Within DFT-r2SCAN, LaY3Al4O12 (space group Im-3m) (remark: doubtful: it includes the strain energy of another functional's geometry) is found to have a LaAlO3–YAlO3 mixing energy (Pm-3m endmembers as reference) of 3.957 meV atom⁻¹.